Computed values

Q: What does r2SCAN on r2SCAN+rVV10 geometries give for a Cl atom (in a molecule with no bond to the surface; bonded to Cl) of intact adsorbed Cl2 on β-Si3N4(0001) with 6.0 NH2 and 6.0 NH per nm² (coverage 0.67 per nm²) (remark: less sure, as electrons probably drifted into a level that the hole pulls down; a charge-transfer final state, so the main line may lie higher)?
A: The Q_Bader of Cl (final state, incl. core-hole charge) is 0.16 e and the number of electrons gained by the adsorbate on core-hole formation from Bader analysis, which overestimates the charge transfer is 0.50.

Task: estimate the r2SCAN on r2SCAN+rVV10 geometries result for a Cl atom (bonded to Mo, and to Ir of the surface; Cl-Mo 2.54 Å, Cl-surface Ir 2.41 Å) of intact adsorbed MoOCl4 on (2×2)-O_fcc/Ir(111) at θ_O = 0.25 (at a coverage of 0.98/nm²) (remark: at best metastable, as a reacted form is lower).
Answer: atoms-in-molecules (AIM) charge on Cl in the ground state -0.38 e, Q_Bader of Cl (final state, incl. core-hole charge) 0.03 e and number of electrons gained by the adsorbate on core-hole formation from Bader analysis, which overestimates the charge transfer 0.71

Q: What does r2SCAN on r2SCAN+rVV10 geometries give for a surface Cl atom (bonded to Ge, and to Al of the adsorbate; 0.1 Å above the adsorbate-free surface's top heavy atom) beside reacted AlMe3 (split into C2H6AlCl (with Cl from the slab, on Cl) and CH3 (on Si)) on Si0.5Ge0.5(100)-(2×1) slab whose dimer atoms each carry one Cl (at a coverage of 0.82/nm²) (remark: one random arrangement of the alloy; other products may be lower)?
A: The atoms-in-molecules (AIM) charge on Cl in the ground state is -0.63 e and the Q_Bader of Cl (final state, incl. core-hole charge) is -0.01 e.

Q: What does r2SCAN on r2SCAN+rVV10 geometries give for a Cl atom (bonded to W) of intact adsorbed WCl5 on clean TiN(100) slab (at a coverage of 0.86/nm²) (remark: a charge-transfer final state, so the main line may lie higher; may include a change of magnetic state)?
A: The Q_Bader of Cl (final state, incl. core-hole charge) is 0.02 e and the number of electrons gained by the adsorbate on core-hole formation from Bader analysis, which overestimates the charge transfer is 0.82.

Task: estimate the r2SCAN on r2SCAN+rVV10 geometries result for a Cl atom (in Cl3Ta; bonded to Ta, and to 3 Ta of the surface; one of 2 alike) of reacted TaCl5 (split into Cl3Ta (on Ta) and 2 × Cl (on Ta)) on adsorbate-free Ta(110) (at a coverage of 0.81/nm²) (remark: other products may be lower).
Answer: atoms-in-molecules (AIM) charge on Cl in the ground state -0.75 e, Q_Bader of Cl (final state, incl. core-hole charge) -0.22 e, number of electrons gained by the adsorbate on core-hole formation from Bader analysis, which overestimates the charge transfer 0.68 and initial-state ΔBE(Cl 2p3/2) range across like atoms (max − min) 0.11 eV

Q: What does DFT-r2SCAN give for Cl bound to the Si vacancy in pentatitanium trisilicide [P63/mcm] (Cl coordination: 9 Ti + 2 Si)?
A: The net Bader charge of chlorine is -1.12 e and the QTAIM atomic basin volume of Cl is 18.4 Å³.

Q: What does r2SCAN on r2SCAN+rVV10 geometries give for a Cl atom (bonded to Ti of the surface) of reacted SiCl4 (split into Cl3Si (on O and Ti) and Cl (on Ti)) on bare anatase TiO2(101) (coverage 0.86 per nm²) (remark: other products may be lower)?
A: The atoms-in-molecules (AIM) charge on Cl in the ground state is -0.55 e, the Q_Bader of Cl (final state, incl. core-hole charge) is 0.08 e and the number of electrons gained by the adsorbate on core-hole formation from Bader analysis, which overestimates the charge transfer is 0.33.

Q: What does r2SCAN on r2SCAN+rVV10 geometries give for a Cl atom (bonded to 3 Ti of the surface) of the adsorbed product of the step WCl5 → WCl4* + Cl* on adsorbate-free Ti(0001) (at a coverage of 0.84/nm²) (remark: the product may have lower forms)?
A: The atoms-in-molecules (AIM) charge on Cl in the ground state is -0.77 e, the Q_Bader of Cl (final state, incl. core-hole charge) is -0.17 e and the number of electrons gained by the adsorbate on core-hole formation from Bader analysis, which overestimates the charge transfer is 0.45.